DFT results

* ordered Zr₀.₅Ti₀.₅Si (space group P2₁/m, #11), ε_biax = -1.5% in the (100) plane: DFT (PBEsol) density of states within about 0.2 eV of the Fermi level 0.299 states/eV per atom, energy relative to the unstrained cell 8.220 meV/atom, mean in-plane stress, positive in tension -5.171 GPa
* ordered LiTa₀.₅Nb₀.₅O₃ (space group R3̄, #148): DFT (PBE) computed band gap 2.79 eV
* CsCl-type TiRu, ε_biax = -0.8% in the (110) plane: DFT (LDA) density of states within about 0.2 eV of the Fermi level 0.275 states/eV per atom, mean Fermi velocity 6.732 10⁵ m/s
* GaSBr (space group Pmmn, #59): DFT (LDA) shear modulus (Hill average) 22.62 GPa, Young's modulus (Hill average) 54.56 GPa, Poisson's ratio (Hill average) 0.206
* Mg₂SnCdS₄ (space group P4/mmm, #123): MACE-MPA-0 (machine-learned potential) elastic constant C44 22.78 GPa
* ordered Hf₀.₂₅Zr₀.₇₅O₂ (space group C2/m, #12): DFT (r2SCAN) volume 10.9 Å³/atom
* YBi2O4Cl (space group P4/mmm), +2.25% uniaxial strain along [001], other dimensions held: DFT (PBE) lowest optical phonon at the zone centre (negative if imaginary) 51.67 cm⁻¹, mean electronic relative permittivity 5.381, long-wavelength refractive index (mean over directions) 2.320
* ordered InGa₀.₅Al₀.₅O₃ (space group Cm, #8), ε_biax = -2% in the (001) plane: DFT (PBEsol) lattice constant a 11.89 Å, lattice constant b 3.064 Å, lattice constant c 6.481 Å, density 6.150 g/cm³, mean distance to the nearest neighbour 1.927 Å, shortest distance from In to its first shell of neighbours 1.978 Å
* Hf₂V (space group P3̄m1, #164): DFT (PBEsol) density of states within about 0.2 eV of the Fermi level 0.922 states/eV per atom
* ordered Sb₂Se₁.₅Te₁.₅ (space group Pm, #6): PBE+D3(BJ) formation energy -0.16 eV/atom
* ZnGeN2 (space group P-6m2): DFT (LDA) density of states within about 0.2 eV of the Fermi level 0.384 states/eV per atom
* beta-Si₃N₄, ε_biax = +2.25% in the (0001) plane: PET-OMat-S (machine-learned potential) energy relative to the unstrained cell 17.22 meV/atom, mean in-plane stress, positive in tension 11.24 GPa